DFT results

## monoclinic Hf3S2Se2Te2 (No. 5), 2D sheet, thickness of 2 layers
HSE06+D3 results
calculated energy band gap: 0.93 eV

## rhombohedral ordered GaP0.2As0.6Sb0.2(11-20) surface (No. 160), 6.1 Å thin film
HISS results
ionization potential (IP): 5.62 eV

## orthorhombic HfNAt (No. 59), 2D sheet, thickness of 2 layers
HSE06+D3 results
calculated min. direct gap: 1.968 eV
hole effective mass m_h* harmonically averaged over directions: 0.224 m_e

## triclinic SnTaZrTe6 (No. 1)
rev-vdW-DF2 results
mean density of states in a window of roughly ±0.4 eV centred on E_F: 0.465 states/eV per atom

## cubic cobalt diselenide(001) surface (No. 227), 4.8 Å thin film
PBEsol+DMFT results
largest screened d-shell local moment in the paramagnetic phase: 0.195 Bohr magnetons
maximum instantaneous local moment of a d shell: 1.469 Bohr magnetons
m*/m_band: 1.237

## RhCu4Al5 (P4/m), (101) surface, 10.9 Å film
vdW-DF results
remark: doubtful: it includes the strain energy of another functional's geometry
surface energy per unit area: 1.30 J/m^2

## orthorhombic LuSeO3Cl (No. 62)
DFT-PBEsol results
volume: 17.4 Å3/atom

## tetragonal IrSr2N2 (No. 139)
r2SCAN+SOC results
volume: 19.1 Å3/atom